Calculated properties

| formula | space group | system | method | remark | result |
|---|---|---|---|---|---|
| B-ditantalum pentoxide | C2/c, no. 15 | substitutional Zr impurity at the Ta site (Zr<sub>Ta</sub>) | hybrid DFT (HSE06) | - | highest stable charge 1 e; lowest stable charge -1 e |
| single Au atom on suspended single-layer 1H-MoTe<sub>2</sub> with one V_Te in the top face | - | - | HSE06+rVV10 on r2SCAN+rVV10 geometries | not checked against measurements; from below, a trap on the path costs more to leave | barrier to pass through the sheet from where it lands (from above) 2.84 eV; barrier to pass through the sheet from where it lands (from below) 0.10 eV |
| clean rutile TiO<sub>2</sub>(110) surface | - | reaction Ti(acac)2* + Hacac(g) → Ti(acac)3* + H* (on O) at a top Ti atom (originally bonded to 5 O), in-plane supercell area: 1.15 nm2 | r2SCAN+rVV10 | not checked against measurements; a state may be metastable; crowded by its periodic images; sensitive to the slab's thickness | reaction energy of the ligand's uptake -1.25 eV |
| SiH<sub>4</sub> + HI → SiH<sub>3</sub>I + H<sub>2</sub> (gas-phase protonolysis) | - | - | transition-state theory with Eckart tunneling on PW6B95-D3(BJ)//ωB97X-D3(BJ) | the same calculation in ωB97M-V missed its lab check on rates | log10 of the rate constant in cm³ molecule⁻¹ s⁻¹ (100 °C, high-pressure limit) -32.9; log10 of the rate constant in cm³ molecule⁻¹ s⁻¹ (200 °C, high-pressure limit) -28.4; log10 of the rate constant in cm³ molecule⁻¹ s⁻¹ (300 °C, high-pressure limit) -25.4; log10 of the rate constant in cm³ molecule⁻¹ s⁻¹ (400 °C, high-pressure limit) -23.3 |
| the gas-phase silylation Al(CH3CH(CH3)O)(CH3)2 + Si2H6 → Al(SiH3)(CH3)2 + SiH3OCH(CH3)2 | - | - | ωB97X-D3(BJ) | - | reaction entropy at 298 K and 1 bar 22.8 J/(mol K); zero-point contribution to the reaction enthalpy 0.5 kJ/mol |
| gas-phase reaction Al(iBu)3 + H2O → Al(iBu)2(OH) + isobutane | - | - | transition-state theory on ωB97M-V//PBE0-D3(BJ) | not checked against measurements; the reactants first form a complex; the barrier from the reactants' complex may be much higher | log10 of the rate per molecule in s⁻¹ under 100 Pa of the co-reactant (200 °C) 3.5; log10 of the rate per molecule in s⁻¹ under 100 Pa of the co-reactant (300 °C) 3.4; log10 of the rate per molecule in s⁻¹ under 100 Pa of the co-reactant (400 °C) 3.3 |
| Cu substituting for one Si atom at a depth of 0.6 Å in Co/Si-terminated CoSi(100) | - | - | rev-vdW-DF2 | this method missed its lab check on pure metals; the clean slab may be magnetic | substitution energy (Cu taken from solid Cu, Si returned to solid Si) 1.58 eV |
| clean W(110) surface | - | reaction MoCl5 → MoCl4* + Cl* at a full inhibitor layer of benzotriazole (bound by benzotriazole → C6H5N3*; 2.0 per nm²), 1.48 nm² periodic slab model | r2SCAN+rVV10 | not checked against measurements; an unconfirmed saddle; the inhibitors move aside, over an unknown barrier | transition-state energy (relative to the separated reactants) -4.62 eV; shift of the transition-state energy by the inhibitor (inhibited less uninhibited surface, each at its best site) 2.14 eV |
| SiMe3(OEt) adsorbed on Co(0001), with a full layer of H in fcc hollows | - | intact molecule, surface coverage 1.19 nm^-2 | vdW-DF2 | not checked against measurements | adsorption energy (negative if bound) -0.51 eV |
| SiHCl3 adsorbed on β-Si3N4(0001) with 6.0 OH and 6.0 NH per nm² | - | coverage 0.67 per nm², intact | r2SCAN+rVV10 | the surface is metastable, as it has a lower form | net Bader charge on the adsorbate 0.02 e; vacuum level shift on adsorption 0.01 eV |
| amorphous InGaZnO4 | - | Ga atom (bonded to 4 O; to 5 O without the defect; 2.45 Å from the defect) at interstitial H (charge +1; as a hydroxyl; nearest metals Ga at 2.4 Å, Zn at 2.6 Å, Ga at 2.6 Å, Ga at 3.1 Å and Zn at 3.1 Å) | LAK on r2SCAN geometries | such values missed their lab check; a learned potential made the glass; the sign means little, as η is near 1 | quadrupole coupling C_Q of ⁷¹Ga 16.3 MHz |
| gas-phase reaction BiF3 + NH3 → BiF2(NH2) + HF | - | - | CCSD(T)//PBE0-D3(BJ) | not checked against measurements; the saddle lies below the separated products; the barrier from the reactants' complex may be much higher | activation enthalpy at 298 K (one step, from separated reactants) 9.4 kJ/mol |
| Rh_4/ZrN(100) (clean surface) | - | unreacted with the surface | RPBE | the same calculation in r2SCAN+rVV10 missed its lab check; the program warned about an electronic state | energy of the heaped or upright form less the flat-lying form -0.22 eV |
| free pair of neutral selenium and silver atoms | - | lowest state found, E(AB) − E(A) − E(B) | scalar-relativistic r2SCAN | not checked against measurements | interaction energy (0.7 Å apart) 762.7 eV; interaction energy (0.8 Å apart) 470.6 eV; interaction energy (0.9 Å apart) 290.7 eV; interaction energy (1 Å apart) 178.0 eV; interaction energy (1.1 Å apart) 109.8 eV; interaction energy (1.2 Å apart) 68.30 eV |
| isomerization of cyclic C5* to CCCCC* over Ir(211) | - | ring-C5: a ring of bare carbon atoms | rev-vdW-DF2 | - | C-C distance in the transition state (breaking bond) 1.92 Å; magnitude of the transition state's imaginary frequency (rigid slab) 653 cm-1; net Bader charge on the adsorbate in the transition state -1.08 e; zero-point correction to the forward barrier -0.07 eV |
| gallium-doped wurtzite Al<sub>0.75</sub>Sc<sub>0.25</sub>N (16.7% of cation sites) | - | (0001) film, +1% epitaxial strain, one Al<sub>28</sub>Sc<sub>12</sub>Ga<sub>8</sub>N<sub>48</sub> SQS supercell, single-domain state | DFT-LDA | the same calculation in r2SCAN+rVV10 missed its lab check | piezoelectric constant d33,f of a clamped film (along its normal) 11.44 pm/V |
| Ge(001)-(2×1) with all other surface sites capped by H | - | reaction SiH3Cl(g) → SiH3* + Cl* (dissociative adsorption) at the two atoms of one dimer (bare Ge and bare Ge), 2.56 nm² simulation cell | r2SCAN+rVV10 | - | zero-point correction to the activation barrier (from the adsorbed state) -0.02 eV; zero-point correction to the transition-state energy (relative to the separated reactants) 0.01 eV; zero-point correction to the adsorption energy before reaction 0.02 eV; zero-point correction to the reaction energy (from the separated reactants to the product) 0.00 eV |
| Pt<sub>2</sub>Al<sub>3</sub> with an amorphous structure | - | liquid-quenched | LDA on PBEsol geometries | a learned potential made the glass | density of states at the Fermi level 0.30 states/(eV atom); energy above the P-3m1 crystal 0.212 eV/atom |
| WS<sub>2</sub> (2H polytype, P63/mmc) containing 7.7×10²⁰ P atoms per cm³ on 2.08% of its S lattice sites | - | neutral dopants periodically arranged in the layered bulk, cell fixed to the undoped r2SCAN+rVV10 one, spin-orbit interaction omitted | HSE06 on r2SCAN+rVV10 geometries | not checked against measurements | Fermi level below the valence band edge (undoped host with as many holes in jellium) 0.469 eV |
| a free-standing (001) film of 6 cation layers cut from polar orthorhombic (Pca21) Hf0.5Zr0.5O2 | - | polar axis c, Hf and Zr in alternate planes, with 2 × (O replaced by NH) on each face per 26 Å² cell, faces named by its polarization as cut | r2SCAN+rVV10 | not checked against measurements; the film left that phase as it relaxed, and what it became depends on the search | mean bond length in cation layer 1 (counted from the polarization's positive face) 2.078 Å; mean bond length in cation layer 2 (counted from the polarization's positive face) 2.136 Å; mean bond length in cation layer 3 (counted from the polarization's positive face) 2.130 Å; mean bond length in cation layer 4 (counted from the polarization's positive face) 2.129 Å; mean bond length in cation layer 5 (counted from the polarization's positive face) 2.136 Å; mean bond length in cation layer 6 (counted from the polarization's positive face) 2.078 Å |
| gas-phase reaction RuCp(SiH3)(CO)2 → Ru(SiH3)(CO)2 + Cp | - | - | ωB97M-V//PBE0-D3(BJ) in PySCF | not checked against measurements; unsure, as CCSD(T) disagrees | bond dissociation enthalpy at 298 K 460.9 kJ/mol |
| interstitially incorporated Mg in amorphous MgAl<sub>2</sub>O<sub>4</sub> | - | defect charge 0, energetically preferred site of each cell, arithmetic mean over cells | DD-PBE0 on r2SCAN geometries | not checked against measurements; a learned potential made the glass | solution energy (against a free Mg atom) -0.32 eV |
| tetragonal PbTiO3 | P4mm | Co on Pb's site | hybrid DFT (HSE06) | less sure for a partly filled d or f shell; the host's gap is unsure; this method missed its lab check | transition level above valence band (+1/0) 0.92 eV; transition level below conduction band (+1/0) 2.22 eV; transition level above valence band (0/-1) 2.91 eV; transition level below conduction band (0/-1) 0.24 eV |
| gas-phase dissociative electron attachment e⁻ + Hf(MeCp)Me → HfMe⁻ + MeCp | - | - | PBE0-D3(BJ)//ωB97X-D3(BJ) | not checked against measurements | thermochemical threshold energy at 0 K 4.10 eV |
| the reaction SiH3OCH3* → CH3O* + SiH3* on Si-terminated TaSi2(10-12) | - | - | optB88-vdW//rev-vdW-DF2 | the same calculation in rev-vdW-DF2 missed its lab check | activation barrier from the adsorbed reactant 0.28 eV; energy of the transition state relative to the gas-phase reactant -0.83 eV |
| C54 TiGe2 | Fddd | r2SCAN structure, axes a < b < c | DFT (PBEsol) | - | ballistic conductance per area (across the (001) plane) 0.475 ×10¹⁵ S/m²; ballistic conductance per area (across the (100) plane) 0.579 ×10¹⁵ S/m²; ballistic conductance per area (across the (010) plane) 0.504 ×10¹⁵ S/m²; ballistic conductance per area (across the (110) plane) 0.559 ×10¹⁵ S/m²; ballistic conductance per area (across the (101) plane) 0.548 ×10¹⁵ S/m²; ballistic conductance per area (across the (011) plane) 0.531 ×10¹⁵ S/m² |
| gas-phase ion-pair dissociation e⁻ + HfF<sub>4</sub>(C<sub>2</sub>H<sub>4</sub>) → HfF<sub>3</sub>(C<sub>2</sub>H<sub>4</sub>)⁺ + F⁻ + e⁻ | - | - | r2SCAN-D4//ωB97X-D3(BJ) | not checked against measurements | thermochemical threshold energy at 0 K 9.93 eV |
| amorphous In-Ga oxide (In:Ga = 2:1) | - | O atom (bonded to 2 In and 1 Ga; 3.18 Å from the defect) at an O vacancy holding one H (charge +1; as H on metal; the missing O was bonded to 2 In and 1 Ga; nearest metals In at 2.0 Å, In at 2.1 Å, Ga at 2.8 Å, In at 3.1 Å and Ga at 3.2 Å) | LAK on r2SCAN geometries | such values missed their lab check; a learned potential made the glass; includes a lasting rearrangement of the glass | quadrupole coupling C_Q of ¹⁷O 3.39 MHz |
| bixbyite diindium trioxide | Ia-3, no. 206 | diffusion of O-site N via O vacancies, path: the lowest for long-range travel, charge +1 | DFT (PBEsol) | not checked against measurements | migration barrier 1.55 eV |
| ruthenium monoaluminide (RuAl) | Pm-3m, no. 221 | vacancy-assisted Mg migration, substitutional on the Ru site, paired with a Ru vacancy, chemical potentials limited by the elemental phases or spontaneous vacancy formation, competing compounds neglected | PBEsol on r2SCAN geometries | the same calculation in r2SCAN missed its lab check; an upper bound; diffusion in real samples may be far faster | activation energy of diffusion with equilibrium vacancies (Ru-rich) 3.95 eV; activation energy of diffusion with equilibrium vacancies (Al-rich) 2.69 eV |
| an isolated pair of neutral As and La atoms | - | lowest electronic state found, relative to the separate atoms | scalar-relativistic Hartree-Fock | not checked against measurements | interaction energy (0.3 Å apart) 10829.3 eV; interaction energy (0.35 Å apart) 7359.1 eV; interaction energy (0.4 Å apart) 5063.4 eV; interaction energy (0.45 Å apart) 3568.7 eV; interaction energy (0.5 Å apart) 2605.4 eV; interaction energy (0.6 Å apart) 1487.6 eV |
| gaseous GaBr3(OMe2) | - | name: tribromo(dimethyl ether)gallium | B2GP-PLYP-D3(BJ)//ωB97X-D3(BJ) | not checked against measurements | vertical ionization energy 10.16 eV; adiabatic ionization energy 9.38 eV; adiabatic electron affinity (the anion is in loosely held pieces) 1.18 eV; anion vertical detachment energy (the anion is in loosely held pieces) 3.30 eV |